Computed values

## Mo$_3$Al [Pm-3n, cubic], carbon interstitial defect, lowest-energy site, C coordinated by 4 Mo and 2 Al, C referenced to diamond
PBEsol on rescaled r2SCAN geometries results
remark: not checked against measurements
heat of solution without zero-point correction: 2.55 eV

## MoSi2 [I4/mmm], H trapped at a vacancy of Si, H next to 1 Mo and 4 Si, including the vacancy's formation, H taken from H2 gas, removed Si referred to the pure element
r2SCAN+rVV10 on rescaled r2SCAN geometries results
remark: not checked against measurements; vacancy energies converge slowly with the cell's size in this crystal
heat of solution without zero-point correction: 2.05 eV
energy of solution corrected for zero-point vibrations using r2SCAN frequencies: 2.06 eV

## V$_2$AlC [P6$_3$/mmc, hexagonal], O trapped at a vacancy of C, relative to the defect-free crystal, O adjacent to 6 V, H$_2$O as O source and H$_2$ as by-product, pure C as reservoir for the removed C
r2SCAN+rVV10 on rescaled r2SCAN geometries results
remark: not checked against measurements
heat of solution without zero-point correction: 0.40 eV
energy of solution corrected for zero-point vibrations using r2SCAN frequencies: 0.19 eV

## Zn interstitial in a-TiB$_2$, atom relaxed after insertion at the largest voids, unweighted mean over sites
DFT (r2SCAN) results
remark: not checked against measurements; a learned potential made the glass; the glass settled further at some sites; an estimate, as the glass settled further at some sites
E$_{sol}$ (ref. bulk Zn): 0.37 eV